formula	system	functional	remark	result
Si-doped monoclinic HfO2 (P21/c) with 6.25% of cation sites substituted	film constrained in plane to the (111) net of the polar phase, biaxially strained by -2%, own lowest-energy orientation, alloy modeled by one Hf30Si2O64 SQS	r2SCAN+rVV10	the monoclinic phase is strongly distorted	density 9.863 g cm⁻³; effective polar phonon wavenumber 311 cm⁻¹
T-phase (P42/nmc) HfO2 (112) film with 8 layers of metal ions and vacuum on both sides	indexing cell: 3.6 × 3.6 × 5.2 Å, surface substitution: O → 2 F, count on each face: 2 per 36 Å² cell	r2SCAN on r2SCAN+rVV10 geometries	not checked against measurements; it may have no barrier to the lower form; only metastable	γ_surf (mean of both faces, relative to the crystal and free HF and H2O at 0 K) -0.7 J/m²; ΔE vs. bulk m-phase (P21/c) and free HF and H2O at 0 K -50.1 meV per cation; reaction energy ΔE_r of the pristine film with HF, releasing H2O, per O replaced by 2 F (negative if favourable) -2.872 eV; unsigned vacuum potential jump ΔV_vac between opposite faces 0.03 eV
Si(001)-(2×1) with no spectator adsorbates around the reaction site	reaction PCl2* → PCl* + Cl* (decomposition of an adsorbed fragment; the group's Cl moves to a surface Si atom that is two bonds from its site, and its P atom bonds to a surface Si atom that is two bonds from its site) at the two atoms of one dimer (Si-PCl2 and Si-Cl), 2.36 nm² surface cell	HSE06-D3(BJ)//r2SCAN+rVV10	not checked against measurements; a bare dimer is flat rather than buckled in some state	energy of the products relative to the reactants -0.90 eV; reaction energy into the product at the optimal site identified -1.24 eV
the aqueous cleavage of the Si-Cl bond of Si(SiH3)3-Cl (a cluster model of silicon after a halogen's etch) by water (helped by HF)	3 further explicit waters, etchant at 1 mol/L, an alternative to the lowest path found, direct path with no adduct	LC-ωPBE-D3(BJ)/SMD//B3LYP-D4	this method missed its lab check	ΔG‡ at 25 °C (maximum rise in G from the reactants or any prior minimum) 43.5 kJ mol⁻¹
bare C54-TiSi2(001)	surface Si atom (bonded to 4 Ti and 2 Si, and to Mg of the adsorbate; level with the adsorbate-free surface's top heavy atom; one of 2 alike) beside intact adsorbed MgCp2, coverage 0.64 per nm²	r2SCAN on r2SCAN+rVV10 geometries	the thin slab distorts; the surface is metastable, as it has a lower form; partly dissociated, with a bond stretched by over 18%	ground-state partial charge on Si from Bader analysis -0.78 e; q_Bader(Si) with the core hole (hole charge included) -1.18 e
vacancy-compensated Gd-doped Pca2₁ ZrO2, Gd on 18.8% of cation sites and vacancies on 4.69% of O sites	fully relaxed, single Zr26Gd6O61 SQS	r2SCAN+rVV10	the polar phase is strongly distorted; a more distorted form of the stress-free polar phase is lower	volume per cation 34.97 Å^3; average polar anion displacement relative to the fluorite structure 0.188 angstrom
gaseous AlClF2	-	ωB97X-D3(BJ)	-	magnitude of the dipole moment 0.44 D
oxygen-vacancy–hydrogen complex near the interface of an amorphous HfO2 film on amorphous In3GaZn2O8	distance from interface 1 into the amorphous HfO2: 0.8 Å	HSE06	one site in one model	net magnetic moment (spin only) in charge state +1 0.00 μ_B; d_min of the H atom (bond to Hf, q = +1) 2.13 angstrom; Q(H) from IAO analysis, charge state +1 -0.33 e
a-Si3N4 surface bearing 4.3 NH2 groups and 4.3 NH groups per nm²	reaction N-H* + MoCl5 → N-MoCl4* + HCl at a full inhibitor layer of pivalic acid (bound by tBuCOOH + NH2* → C5H9O2* + NH3; 3.4 per nm²), less one molecule per cell,, 1.16 nm² surface unit cell, gas-phase pressure of 10 Pa	transition-state theory on optB88-vdW//r2SCAN+rVV10	not checked against measurements; from a constrained structure, not a true saddle; its edge-sharing tetrahedra may be unusually reactive; one patch of a glass that a learned potential made; the slab has a lower form; the true top may be higher; with estimated vibrations	Arrhenius activation energy for reaction from the adsorbed state (400 °C) 0.45 eV; log10 of the rate constant from the adsorbed state in s⁻¹ at 400 °C 9.8; log10 of the reaction probability at 400 °C -1.0
vacancy-compensated Sb-doped Pca2₁ Hf0.5Zr0.5O2, Sb on 12.5% of cation sites and vacancies on 3.12% of O sites	fully relaxed, single Hf14Zr14Sb4O62 SQS	r2SCAN+rVV10	-	⟨Z*⟩ of Sb 4.42 e; ⟨Z*⟩ of Hf 5.28 e; ⟨Z*⟩ of Zr 5.35 e; ⟨Z*⟩ of O -2.69 e
gaseous NiMe⁻	triplet, anion of: methylnickel	ωB97X-D3(BJ)	a ground state's spin is unsure	energy of zero-point vibrations 0.903 eV; smallest harmonic wavenumber 432 cm⁻¹; max. harmonic vib. freq. 3047 cm⁻¹
N substituting for Te in free-standing monolayer 2H-WTe2	-	rev-vdW-DF2	not checked against measurements	ΔH_f(q = 0) vs N2 gas and solid Te 0.30 eV
amorphous InGaZnO4 cooled from the melt at 3 K/ps	In atom (with a share of the trapped electrons; neighbours O at 2.10, 2.10, 2.14, 2.29 and 2.32 Å; nearest metal Ga at 2.99 Å; 2.0 Å from the defect) at an O vacancy (charge 0; the missing O was bonded to 3 In and 1 Zn; nearest metals In at 1.4 Å, In at 2.0 Å, In at 2.7 Å, Zn at 2.7 Å and Ga at 3.1 Å)	HSE06 on r2SCAN geometries	such values missed their lab check, which had only other elements; a learned potential made the glass; it may ionize in a larger cell	QCC C_Q for In-115 77 MHz; asymmetry parameter of the nuclear quadrupole interaction 0.82
the gas-phase dissociative electron attachment e⁻ + Si(O)HMe → Si(O)Me + H⁻	-	PBE0-D3(BJ)//ωB97X-D3(BJ)	not checked against measurements	thermochemical onset at 0 K 2.82 eV
reaction CH3C(O)O* + O* → CH2C(O)O* + OH* on the Ir(111) surface	-	r2SCAN+rVV10//rev-vdW-DF2	the same calculation in rev-vdW-DF2 missed its lab check	ΔE‡ from the separately adsorbed reactants 1.81 eV
clean (111) surface of copper	reaction Hthd → C11H19O2* + H* (by C-H scission; Hthd = 2,2,6,6-tetramethyl-3,5-heptanedione (enol)), 1.48 nm² supercell	r2SCAN+rVV10	this method missed its lab check on barriers	transition-state energy relative to the adsorbed state 1.37 eV; transition-state energy relative to the separated reactants 0.36 eV
6-cation-layer brookite TiO2(001) slab in vacuum	orientation given for a 9.2 × 5.4 × 5.1 Å bulk cell, uncapped film at its equilibrium in-plane lattice constants, areas referred to the as-cut film	one-shot HSE06 on r2SCAN+rVV10 orbitals and geometries	not checked against measurements; one-shot gaps come out too wide in this compound; the k-mesh can miss a band edge	electron affinity (EA) based on the bulk conduction band edge, averaged over the top and bottom surfaces 3.95 eV
fluorinated alpha-Al2O3(0001), 15.3 F/nm²	ligand transfer F* + AlCl(CH3)2 → CH3* + AlFCl(CH3), which hands CH3 to a top Al atom (originally bonded to 3 O and 3 F), 1.37 nm² surface cell	rev-vdW-DF2//r2SCAN+rVV10	not checked against measurements	pre-reaction adsorption energy, negative for a bound state -0.34 eV; ΔE_r between separated reactants and separated products, surface in its lowest-lying structure found 0.93 eV
orthorhombic Cu3Ge	with lattice parameters ordered a < b	r2SCAN + spin-orbit coupling	not checked against measurements	G/A (ballistic) across (111) 0.792 ×10¹⁵ S/m²; orientation-averaged ballistic conductance per unit area 0.784 ×10¹⁵ S/m²
a free-standing (001) film of 6 cation layers cut from non-polar orthorhombic (Pbcn) ZrO2	indexed on a 5.0 × 5.6 × 5.2 Å cell, with 2 H2O taken up on each face per 28 Å² cell	r2SCAN+rVV10	this method missed its lab check; the Pbcn crystal isn't quite a minimum; it may have no barrier to the lower form; rough, as the bare film leaves this phase; only metastable	mean H2O uptake energy per molecule, relative to the adsorbate-free film (negative if downhill) -1.704 eV
gaseous GaCl2(StBu)⁺	doublet, cation of: (tert-butanethiolato)dichlorogallium	ωB97X-D3(BJ)	-	centre-to-ligand Ga–Cl distance 2.077 angstrom; Ga–S separation 2.316 angstrom; angle subtended at Ga by two Cl atoms 134 °; angle subtended at Ga by Cl and S 113 °
formation of the RuO2⁺/I⁻ ion pair in electron collisions with free RuO2I molecules	-	ωB97M-V//ωB97X-D3(BJ)	not checked against measurements	thermochemical onset at 0 K 9.03 eV
gaseous IrH⁺	quartet, cation of: iridium monohydride	ωB97X-D3(BJ)	-	energy of zero-point vibrations 0.143 eV; harmonic frequency 2312 cm⁻¹
Ru(0001), with a full layer of H in fcc hollows	Ru atom (in HO4Ru; bonded to 4 O) of reacted RuO4 (turned into HO4Ru (with H from the slab, on Ru)), coverage 0.99 per nm²	PBEsol ΔSCF on r2SCAN+rVV10 geometries	its lab check passed, but had no case like this; other products may be lower; less sure for a transition metal in a compound	Ru 3d5/2 core-level binding energy (CLBE, Fermi-level reference, aligned to one measured peak) 282.45 eV; Ru 3d5/2 core-level shift with respect to the substrate line 2.46 eV